First-principles data

[DD-PBE0 on HSE06 geometries] monoclinic HfO2 in P21/c, Sc on Hf's site next to a vacancy of O, charge 0, spin 1/2, on the O site with 3 Hf at a mean 2.08 Å, about C1 symmetry, nucleus: O with 3 Hf at 2.04 to 2.16 Å, 3.73 Å from the atom with the most spin: isotropic hyperfine interaction with the oxygen-17 nucleus = -7.96 MHz, uniaxial hyperfine constant b of the oxygen-17 nucleus (A∥ = a + 2b) = -1.42 MHz, ¹⁷O quadrupole coupling constant = 1.10 MHz, Voronoi spin population of the atom = 0.035 electrons
[DD-PBE0 on HSE06 geometries] monoclinic zirconium dioxide, Tc at the Zr position (TcZr), charge +2, spin 1/2, about C1 symmetry, nucleus: O with 1 Tc at 1.97 Å and 3 Zr at 2.23 to 2.38 Å, 1.97 Å from the atom with the most spin: isotropic hyperfine interaction with the oxygen-17 nucleus = -0.86 MHz, uniaxial hyperfine constant b of the oxygen-17 nucleus (A∥ = a + 2b) = -6.56 MHz, ¹⁷O quadrupole coupling constant = -4.94 MHz, Voronoi spin population of the atom = 0.025 electrons
[HSE06] corundum (aluminum oxide), Ta interstitial (Taᵢ), charge -1, spin 1, about C1 symmetry, nucleus: O with 4 Al at 1.83 to 1.98 Å, 3.28 Å from the atom with the most spin (remark: this charge is never the stable one; the ground state is unsure): isotropic hyperfine interaction with the oxygen-17 nucleus = -9.68 MHz, uniaxial hyperfine constant b of the oxygen-17 nucleus (A∥ = a + 2b) = -1.50 MHz, ¹⁷O quadrupole coupling constant = 2.16 MHz, quadrupole asymmetry parameter = 0.29, Voronoi spin population of the atom = 0.025 electrons, l = 0 projected spin population in the atom's PAW sphere = 0.002 electrons
[PBEsol on HSE06 geometries] HfZrO₄ (HZO) in Pc, no. 7, C-F pair (CO–FO), polar orthorhombic phase, Hf and Zr in alternate (001) planes, charge 0, spin 1/2, on the O site with 1 Hf and 2 Zr at a mean 2.11 Å and the O site with 2 Hf and 2 Zr at a mean 2.19 Å, about C1 symmetry, nucleus: O with 2 Hf at 2.07 to 2.12 Å and 1 Zr at 2.14 Å, 4.3 Å from the atom with the most spin (remark: this charge is never the stable one): isotropic hyperfine interaction with the oxygen-17 nucleus = -9.31 MHz, uniaxial hyperfine constant b of the oxygen-17 nucleus (A∥ = a + 2b) = -3.60 MHz, ¹⁷O quadrupole coupling constant = 1.56 MHz, Voronoi spin population of the atom = 0.022 electrons